crystal; symmetry; system; theory; remark; result
trigonal disilicon tritelluride (Si2Te3); No. 162; -; rev-vdW-DF2; without LO-TO splitting; ω_max(Γ) 471 cm-1
wurtzite-stannite MgCu2SiSe4; -; -; PBEsol; -; electron effective mass 0.12 m₀
SrLaNaSTe2; Cmcm; -; r2SCAN; -; E_f -1.8 eV per atom
ThBi; P63/mmc; -; HSE06; without LO-TO splitting; ω_max(Γ) 124 cm-1
orthorhombic cesium tetrafluoromanganate(II) (Cs2MnF4); No. 69; -; LDA; doubtful: it includes the strain energy of another functional's geometry; E_f -2.8 eV per atom
orthorhombic SnSiN2; No. 46; at a pressure of 10 GPa; r2SCAN; -; calculated minimum vertical band gap 1.483 eV
C6H8Cl6Cu2N4; P-1; -0.8% biaxial strain in the (001) plane; SOGGA11; not the ground state; magnetic moment per atom 0.1 μB/atom
Zr2CoNiSi2; C2/m; -0.75% uniaxial strain along [100]; r2SCAN; -; "density of electronic states g(E) within roughly 0.2 eV on either side of the Fermi level 0.525 states/eV per atom; strain energy 0.730 meV atom⁻¹; axial stress under uniaxial loading (tensile positive) -2.214 GPa"
trigonal Y3Zn2Ga; No. 164; (0001) plane strained biaxially by +2.4%; SevenNet-0 (machine-learned potential); -; "strain energy 7.016 meV atom⁻¹; half-trace of the in-plane stress tensor (compression negative) 2.009 GPa"
monoclinic WAlSe4; No. 12; -; LC-ωPBE; doubtful; calculated band gap 3.7 eV
monoclinic C2Cl6Zn; No. 14; at a pressure of 2 GPa; r²SCAN+D3(BJ); -; volume per atom 21 Å³ per atom
trigonal Sc2Se; No. 164; -; r²SCAN+rVV10; -; E_f -1.1 eV per atom